Calculated properties

Calculations on Mg2LuTaO6 in R3 with DFT-r2SCAN yield a density of 7.263 g/cm^3, a mean distance to the closest neighbouring atom of 2.007 Å, an a of 5.276 Å, a c-axis length of 14.24 Å and an average distance from the Lu site to its 6 nearest neighbors of 2.228 Å.
Calculations on cubic AgCo$_4$MnSe$_8$ in F$\bar{4}$3m with DFT-r2SCAN yield a density of 6.452 g/cm^3, a mean distance to the closest neighbouring atom of 2.401 Å, an a of 10.20 Å and an average distance from the Co site to its 6 nearest neighbors of 2.396 Å.
Calculations on Co2PtPdSi2 in P-4m2 with DFT-r2SCAN yield a density of 9.685 g/cm^3, a mean distance to the closest neighbouring atom of 2.365 Å, an a of 3.864 Å, a c-axis length of 5.460 Å and an average distance from the Pd site to its 4 nearest neighbors of 2.369 Å.
With r2SCAN+rVV10, we obtain for trigonal Pd$_3$WSSe$_4$ in P3m1 a density of 7.816 g/cm^3, a mean distance to the closest neighbouring atom of 2.497 Å, an a of 3.815 Å, a c-axis length of 14.35 Å and an average distance from the W site to its 3 nearest neighbors of 2.437 Å.
With DFT-HSE06, we obtain for monoclinic Cd$_2$SnSe$_3$S in Cm (ordered, space group Cm, 50% unlike pairs) a density of 5.085 g/cm^3, a mean distance to the closest neighbouring atom of 2.515 Å, an a of 11.91 Å, a b lattice parameter of 8.125 Å, a c-axis length of 8.271 Å and a β (conventional cell) of 90.71 deg.
With DFT-r2SCAN, we obtain for tetragonal Pb$_6$CdS$_7$ in I4/mmm a density of 7.201 g/cm^3, a mean distance to the closest neighbouring atom of 2.785 Å, an a of 4.201 Å, a c-axis length of 41.28 Å and an average distance from the S site to its 6 nearest neighbors of 2.964 Å.
Calculations on trigonal CoNiIn$_2$ in P3m1 with DFT-PBEsol yield a density of 8.607 g/cm^3, a mean distance to the closest neighbouring atom of 2.524 Å, an a of 3.037 Å, a c-axis length of 8.388 Å and an average distance from the Co site to its 12 nearest neighbors of 2.783 Å.
With DFT-HSE06, we obtain for tetragonal K$_2$HfClBr$_5$ in I4mm a density of 3.792 g/cm^3, a mean distance to the closest neighbouring atom of 2.818 Å, an a of 7.595 Å, a c-axis length of 10.50 Å and an average distance from the K site to its 12 nearest neighbors of 3.771 Å.
With rVV10, we obtain for triclinic C$_{26}$H$_{12}$F$_6$P$_2$S$_4$ in P$\bar{1}$ a density of 1.789 g/cm^3, a mean distance to the closest neighbouring atom of 1.288 Å, an a of 6.283 Å, a b lattice parameter of 8.347 Å, a c-axis length of 22.84 Å and an average distance from the P site to its 2 nearest neighbors of 1.764 Å.
Calculations on trigonal AuCo$_2$InSn$_4$ in P$\bar{3}$m1 with DFT-r2SCAN yield a density of 9.242 g/cm^3, a mean distance to the closest neighbouring atom of 2.616 Å, an a of 4.206 Å, a c-axis length of 10.61 Å and an average distance from the Co site to its 8 nearest neighbors of 2.631 Å.
With rev-vdW-DF2, we obtain for bulk Janus 3R-MoSSe a density of 6.008 g/cm^3, a mean distance to the closest neighbouring atom of 2.456 Å, an a of 3.238 Å, a c-axis length of 18.91 Å and an average distance from the Mo site to its 6 nearest neighbors of 2.476 Å.
Calculations on tetragonal Rb$_2$CsNbO$_4$ in I$\bar{4}$ with DFT-PBEsol yield a density of 3.863 g/cm^3 and a mean distance to the closest neighbouring atom of 2.215 Å.
With DFT-r2SCAN, we obtain for cubic BiO$_2$ in Fm$\bar{3}$m a density of 9.843 g/cm^3, a mean distance to the closest neighbouring atom of 2.363 Å, an a of 5.458 Å and a shortest distance between bismuth and a neighbouring atom of 2.363 Å.
Calculations on rhombohedral LaZrC$_2$ in R$\bar{3}$m with DFT-r2SCAN yield a density of 6.466 g/cm^3, a mean distance to the closest neighbouring atom of 2.470 Å, an a of 3.527 Å, a c-axis length of 18.18 Å and an average distance from the C site to its 3 nearest neighbors of 2.393 Å.
Calculations on rhombohedral Ga$_7$N$_2$P$_3$As$_2$ in R3m with DFT-r2SCAN yield a density of 4.909 g/cm^3, a mean distance to the closest neighbouring atom of 2.208 Å, an a of 3.727 Å, a c-axis length of 64.01 Å and an avg. 1NN shell distance (Ga site) of 2.280 Å.
Calculations on orthorhombic In$_2$Sb$_2$Se$_3$Te$_3$ in Imm2 with DFT-r2SCAN yield a density of 6.323 g/cm^3, a mean distance to the closest neighbouring atom of 2.903 Å, an a of 4.222 Å, a b lattice parameter of 6.335 Å, a c-axis length of 21.46 Å and an average distance from the In site to its 6 nearest neighbors of 3.063 Å.
Calculations on tetragonal Ca$_2$ReO$_4$ in I4/mmm with DFT-r2SCAN yield a density of 6.063 g/cm^3, a mean distance to the closest neighbouring atom of 2.049 Å, an a of 3.839 Å, a c-axis length of 12.28 Å and an average distance from the Re site to its 6 nearest neighbors of 1.975 Å.
With DFT-r2SCAN, we obtain for tetragonal Sc$_4$Sb$_2$PTe in P4/mmm a density of 5.077 g/cm^3, a mean distance to the closest neighbouring atom of 2.875 Å, an a of 5.751 Å, a c-axis length of 5.755 Å and an average distance from the Te site to its 6 nearest neighbors of 2.876 Å.
Calculations on hexagonal SrPtSb in P6$_3$/mmc with DFT-PBEsol yield a density of 8.513 g/cm^3, a mean distance to the closest neighbouring atom of 2.877 Å, an a of 4.497 Å, a c-axis length of 9.009 Å and an average distance from the Pt site to its 3 nearest neighbors of 2.596 Å.
With DFT-PBEsol, we obtain for tetragonal Mn$_2$Hf$_2$CSi$_2$ in I4/mmm a density of 9.530 g/cm^3, a mean distance to the closest neighbouring atom of 2.163 Å, an a of 3.748 Å, a c-axis length of 13.28 Å and an avg. 1NN shell distance (Hf site) of 2.290 Å.
With rev-vdW-DF2, we obtain for Hf3NbS8 in R-3m a density of 5.653 g/cm^3, a mean distance to the closest neighbouring atom of 2.509 Å, an a of 7.095 Å, a c-axis length of 17.89 Å and an average distance from the Nb site to its 6 nearest neighbors of 2.494 Å.
With DFT-PBEsol, we obtain for cubic FeIr$_3$ in Pm$\bar{3}$m (+2.25% biaxial strain parallel to (111)) a density of 18.96 g/cm^3, a mean distance to the closest neighbouring atom of 2.666 Å, a minimum distance from Fe to its nearest neighbors of 2.666 Å, a largest Fe–ligand distance in the first coordination shell of 2.725 Å and a strain perpendicular to the (111) plane of -1.028 %. In experiments on unstrained FeIr3 (chengdeite, Pm-3m), the density is 19.3 g/cm³ (X-ray density).
Calculations on cubic YWF$_6$ in Fm$\bar{3}$m (+1% biaxial strain parallel to (001)) with DFT-r2SCAN yield a density of 4.207 g/cm^3, a mean distance to the closest neighbouring atom of 2.067 Å, a minimum distance from Y to its nearest neighbors of 2.171 Å, a largest Y–ligand distance in the first coordination shell of 2.197 Å and a strain perpendicular to the (001) plane of -0.173 %.
With DFT-PBEsol, we obtain for trigonal Pb$_3$Zn$_3$Se$_5$Te in P3m1 a density of 6.165 g/cm^3, a mean distance to the closest neighbouring atom of 2.616 Å, an a of 4.151 Å, a c-axis length of 24.19 Å and an average distance from the Pb site to its 4 nearest neighbors of 2.934 Å.
With DFT-PBEsol, we obtain for monoclinic CoNi$_2$Ag$_3$Sn$_6$ in Pm a density of 8.836 g/cm^3, a mean distance to the closest neighbouring atom of 2.720 Å, an a of 7.330 Å, a b lattice parameter of 3.067 Å, a c-axis length of 10.48 Å and a β (conventional cell) of 104.8 deg.
With DFT-PBEsol, we obtain for Li6Sr4TaNbN8 in C2 a density of 4.619 g/cm^3, a mean distance to the closest neighbouring atom of 2.099 Å, an a of 10.77 Å, a b lattice parameter of 5.553 Å, a c-axis length of 10.74 Å and a β (conventional cell) of 119.4 deg.
Calculations on Cd6SeTe5 in P3m1 with DFT-HSE06 yield a density of 5.608 g/cm^3, a mean distance to the closest neighbouring atom of 2.795 Å, an a of 4.593 Å, a c-axis length of 22.55 Å and an average distance from the Se site to its 4 nearest neighbors of 2.730 Å.
With DFT-PBEsol, we obtain for tetragonal Mn$_2$InGa in P4/mmm (remark: doubtful) a density of 8.377 g/cm^3.
With DFT-r2SCAN, we obtain for trigonal NaIn$_2$LaP$_2$ in P$\bar{3}$m1 a density of 5.427 g/cm^3, a mean distance to the closest neighbouring atom of 2.962 Å, an a of 4.877 Å, a c-axis length of 6.736 Å and an average distance from the In site to its 7 nearest neighbors of 2.950 Å.
With DFT-PBEsol, we obtain for Ba2PbTiO6 in Fm-3m (+2% biaxial strain in the (001) plane) a density of 7.240 g/cm^3, a mean distance to the closest neighbouring atom of 2.177 Å, a minimum distance from O to its nearest neighbors of 1.935 Å, a largest O–ligand distance in the first coordination shell of 2.204 Å and a strain perpendicular to the (001) plane of -1.220 %.
Calculations on rhombohedral Ag$_2$Se$_3$ in R$\bar{3}$m with r2SCAN+D3(BJ) yield a density of 7.388 g/cm^3, a mean distance to the closest neighbouring atom of 2.679 Å, an a of 3.857 Å, a c-axis length of 23.69 Å and an average distance from the Se site to its 6 nearest neighbors of 2.755 Å.
With rev-vdW-DF2, we obtain for trigonal W$_2$V$_2$Se$_3$Te$_5$ in P3m1 a density of 7.965 g/cm^3, a mean distance to the closest neighbouring atom of 2.620 Å, an a of 3.465 Å, a c-axis length of 26.95 Å and an average distance from the V site to its 6 nearest neighbors of 2.603 Å.